DFT results

Calculations on ZrNbP (I4/mmm, No. 139) with TM yield a density of electronic states g(E) within roughly 0.2 eV on either side of the Fermi level of 0.514 states/eV per atom. With r2SCAN, we obtain for MgTi2C (R-3m, No. 166) an a-axis length of 3.089 angstrom, a cell length c of 22.30 angstrom, a calculated density of 3.571 g cm⁻³ and a mean nearest-neighbor separation of 2.353 angstrom. Calculations on WRu2Zn (Fm-3m, No. 225) (P = 10 GPa) with vdW-DF-cx yield a lowest ω_opt(Γ) (< 0 if imaginary) of 155.9 1/cm. With HSE06, we obtain for AlBNP (P3m1, No. 156) a theoretical E_g of 2.15 eV. Calculations on ordered In0.2Al0.8Sb (R3m, No. 160) with PBEsol (remark: doubtful) yield a total (electronic + ionic) dielectric constant of 14.3. With HSE06, we obtain for β-Ge3N4 (P63/m) (+2.4% shear strain between [1-100] and [11-20]) a theoretical E_g of 3.75 eV. Calculations on BaMgAu2Si2 (P-3m1) with MACE-MPA-0 (machine-learned potential) yield a volume per atom of 21.9 Å³/atom. With SevenNet-l3i5 (machine-learned potential), we obtain for RbNbSe3 (Cmc2_1, No. 36) (remark: without LO-TO splitting) a highest phonon wavenumber at q = 0 (without LO–TO splitting) of 297 1/cm.